First-principles data

r²SCAN predicts that InTlRb2O4 [I-4] has a r2SCAN electronic dielectric constant of 3.88. GGA-PBEsol gives Cr5NaC9Se8 [C2/m] a compression modulus of 46 GPa.